{"compound": "Al8SbAs7", "space_group": "F-43m, cubic", "system": "Mo interstitial, ordered alloy", "method": "G0W0 from r2SCAN + r2SCAN relaxation energies", "remark": "a lower state may be missing; less sure for a partly filled d or f shell; not converged with the cell's size; not checked against measurements", "donor level (+/0) above Ev [eV]": 1.06}
{"compound": "bare TiN(100)", "system": "surface Ti atom (bonded to 5 N, and to Zn of the adsorbate; 0.1 Å below the adsorbate-free surface's top heavy atom) beside the adsorbed product of the step ZnEt* → Zn* + Et* (earlier: ZnEt2 dissociates at its bond to Et), coverage 0.86 per nm²", "method": "RPBE ΔSCF on r2SCAN+rVV10 geometries", "remark": "its lab check passed, but had no case like this; the product may have lower forms", "Ti 2p3/2 binding energy shift relative to the substrate peak [eV]": 0.02}
{"compound": "HZO", "space_group": "Pc, monoclinic", "system": "N–Y complex (N_{O}–Y_{Hf}), polar orthorhombic phase, Hf and Zr in alternate (001) planes, charge 0, on the O site with 2 Zr at 2.04 to 2.16 Å and 1 Hf at 2.13 Å, atom: Zr with 6 O at 2.06 to 2.25 Å and 1 N at 2.15 Å, 2.2 Å from the defect", "method": "r2SCAN ΔSCF", "remark": "such values missed their lab check, which had only other elements", "ΔEB(Zr 3d) relative to the perfect crystal [eV]": -0.34, "Zr 3d BE shift due to initial-state effects, relative to the perfect lattice [eV]": -0.30, "final-state contribution to the Zr 3d core-level shift relative to the perfect crystal [eV]": -0.04}
{"compound": "4H-silicon carbide", "space_group": "P63mc, hexagonal", "system": "defect pair of substitutional B on the Si site and substitutional vanadium on the Si site, 4H, 0 charge state, two Si sites coordinated by 4 C (1.89–1.90 Å) and by 4 C (1.88–1.89 Å) respectively", "method": "r²SCAN", "QTAIM charge of a single C atom 1.1 Å away from the defect centre [e]": -2.12, "QTAIM charge of a single C atom 1.9 Å away from the defect centre [e]": -2.57, "mean Bader charge per atom for 2 C atoms lying 2.5 Å from the defect center [e]": -2.35, "mean Bader charge per atom for 2 Si atoms lying 2.6 Å from the defect center [e]": 2.71, "mean Bader charge per atom for 2 C atoms lying 2.8 Å from the defect center [e]": -2.58, "QTAIM charge of a single C atom 3.3 Å away from the defect centre [e]": -2.37}
{"compound": "loss of one Si atom from adsorbed SiCH3 to the Pt(111) surface, leaving CH3* and Si*", "method": "harmonic transition-state theory on RPBE//rev-vdW-DF2", "log10(kf/s⁻¹) at 200 °C": -6.5, "log10(kf/s⁻¹) at 300 °C": -3.2, "log10(kf/s⁻¹) at 400 °C": -0.9, "log₁₀(k_−1/s⁻¹), reverse step, per site with θ = 1 for each reacting adsorbate, T = 300 °C": 4.5}
{"compound": "(-111) facet of monoclinic HfO2 hydroxylated to 2.3 terminal and 2.3 bridging OH sites per nm²", "system": "band of the umbrella of CH3 bonded to Al (one mode per cell) at the reacting site after the step O-H* + AlMe3 → O-AlMe2* + CH4, 1.3 nm² supercell", "method": "GGA-PBEsol", "remark": "not checked against measurements; the product may have lower forms", "IR intensity per cell with the field normal to the surface [km/mol]": 17}
{"compound": "Mn_2 on Ru(0001) with 1 ML of H in fcc hollows", "system": "lowest-energy structure found, unreacted with the surface", "method": "RPBE", "remark": "the same calculation in r2SCAN+rVV10 missed its lab check; rests on an intact structure that is metastable against reacting with the surface", "energy gain per atom on clustering of isolated adatoms (positive if clustering is favourable) [eV]": 0.15, "energy to remove one atom from the cluster as an isolated adatom [eV]": 0.30, "mean adsorption energy per atom relative to free atoms (positive = exothermic) [eV]": 2.19}
{"compound": "the gas-phase abstraction Mo(PhMe)2 + OH → Mo(cyclo[C(CH2)CHCHCHCHCH])(PhMe) + H2O", "method": "PBE0-D3(BJ)//ωB97X-D3(BJ)", "remark": "the same calculation in ωB97M-V missed its lab check on activation energies", "activation enthalpy ΔH‡ at 298 K for the doublet pathway from isolated reactants [kJ/mol]": -102.5}
{"compound": "hafnium carbide", "space_group": "Fm-3m, cubic", "system": "Rh impurity, rich limits from the elemental reference phases or the onset of spontaneous vacancy formation, neglecting secondary compound phases", "method": "RPBE on r2SCAN geometries", "remark": "the same calculation in r2SCAN missed its lab check; this route is in doubt", "equilibrium Ea for Hf-vacancy-assisted diffusion from the ground-state site, Hf-rich [eV]": 10.48, "equilibrium activation energy Q for diffusion via Hf vacancies in the C-rich limit, measured from its lowest-energy site [eV]": 9.36}
{"compound": "periclase (magnesium oxide)", "system": "N–Na complex (N_{O}–Na_{Mg}), charge 0, spin 1, about C2v symmetry, nucleus: O with 5 Mg at 2.02 to 2.12 Å and 1 Na at 2.22 Å, 3.08 Å from the atom with the most spin, mean of 4 alike", "method": "r2SCAN on HSE06 geometries", "nuclear quadrupole coupling constant of ¹⁷O [MHz]": 1.08, "Voronoi spin population of the atom [electrons]": 0.029}
{"compound": "non-crystalline In-Zn oxide of metal composition In:Zn = 2:1", "system": "O atom (neighbours In at 2.10 Å (which has 5 O), In at 2.15 Å (3 O), In at 2.20 Å (6 O); 3.15 Å from the defect) at an O vacancy (charge 0; the missing O was bonded to 3 In; nearest metals In at 1.6 Å, In at 2.0 Å, In at 2.4 Å, Zn at 3.1 Å and In at 3.5 Å)", "method": "HSE06 on r2SCAN geometries", "remark": "such values missed their lab check; a learned potential made the glass", "C_Q (e²qQ/h) of ¹⁷O [MHz]": 5.70, "EFG tensor asymmetry": 0.56}
{"compound": "gas-phase protolysis Ta((CH3)3CN)(N(CH3)2)3 + N2H4 → Ta((CH3)3CN)(N(CH3)2)2(NH2NH) + HN(CH3)2", "method": "ωB97M-V//ωB97X-D3(BJ)", "ratio of the Eckart tunneling-corrected to the uncorrected rate constant for the highest TS at 100 °C": 1.8, "ratio of the Eckart tunneling-corrected to the uncorrected rate constant for the highest TS at 200 °C": 1.5, "ratio of the Eckart tunneling-corrected to the uncorrected rate constant for the highest TS at 300 °C": 1.3, "ratio of the Eckart tunneling-corrected to the uncorrected rate constant for the highest TS at 400 °C": 1.2}